Simulation summary

Q: What does DFT (r2SCAN) give for ScAl₃Si₂O₁₀ (Pnn2, No. 34)?
A: The mean atomic volume is 11.4 A^3/atom.

Q: What does HISS give for NaFe2IO6 (R3)?
A: The total magnetic moment per atom is 0.00 μB per atom.

Q: What does DFT (LDA) give for Na₂ZnSnCl₆ (R3, No. 146)?
A: The effective mass of electrons is 0.73 m_e.

Q: What does DFT (LDA) give for Ti₄GaPb (P-6m2, No. 187)?
A: The density of states within about 0.2 eV of the Fermi energy is 1.090 states/eV per atom.

Task: estimate the DFT (r2SCAN) result for SnSi₃ (Cmcm, No. 63).
Answer: calculated minimum direct band gap 0.629 eV

Task: estimate the MACE-MPA-0 (machine-learned potential) result for BaAg₂P₂ (I4/mmm, No. 139).
Answer: Hill shear modulus 36.00 GPa, Hill Young's modulus E_H 91.55 GPa, C11 118.8 GPa, C12 35.05 GPa, C13 46.95 GPa and C33 105.8 GPa

Q: What does DFT (LDA) give for TiSi₂C₃ (I-4m2, No. 119) (+1.5% uniaxial strain along [001], other dimensions held)?
A: The strain energy E_s is 2.313 meV atom⁻¹ and the uniaxial stress (tension positive) is 5.040 GPa.

Task: estimate the DFT (r2SCAN) result for B₅N₃PAs (Imm2, No. 44) (at 2 GPa).
Answer: a-axis length 2.858 Å, lattice constant b 2.869 Å, c-axis length 20.18 Å, mass per unit volume 4.053 g/cm^3, average nearest-neighbour interatomic distance 1.725 Å and shortest center-to-vertex distance in the B coordination polyhedron 1.657 Å